First-principles data

Sc4NiIr3 (I4/mmm, no. 139) / vdW-DF (remark: doubtful: it includes the strain energy of another functional's geometry) / formation enthalpy: -1.00 eV atom⁻¹
Sn7Ge (I-42m) / AM05 / formation enthalpy: 0.03 eV atom⁻¹
SrCaNI (R3m) / PBEsol / formation enthalpy: -1.29 eV atom⁻¹
ordered HgSe0.125Te0.875 (P3m1, no. 156) / PET-OMat-S (machine-learned potential) / formation enthalpy: -0.16 eV atom⁻¹
Al6P3As2Sb (P3m1, no. 156) / LAK (remark: doubtful: it includes the strain energy of another functional's geometry) / formation enthalpy: -0.55 eV atom⁻¹
Tl3ClBr2 (P-3m1, no. 164) / r²SCAN / formation enthalpy: -1.10 eV atom⁻¹
SrMgAu2In2 (P-3m1, no. 164) / r2SCAN+SOC / formation enthalpy: -0.60 eV atom⁻¹
GaAl3N2As2 (P3m1, no. 156) / r²SCAN / formation enthalpy: -0.47 eV atom⁻¹
SrIrNiP2 (I-4m2) / OFR2 / formation enthalpy: -0.80 eV atom⁻¹
InSbTe3 (P21/m, no. 11) / PBEsol / formation enthalpy: -0.15 eV atom⁻¹
chalcopyrite zinc germanium dinitride / WC (remark: doubtful: it includes the strain energy of another functional's geometry) / formation enthalpy: -0.28 eV atom⁻¹
Ca3Y2LuRh6 (Cmmm, no. 65) / HSE06 / formation enthalpy: -0.78 eV atom⁻¹